We ran HSE06+D3(BJ) on As2SSe2 (space group R-3m) (at p = 2 GPa) and found that its atomic volume is 19.9 Å^3/atom.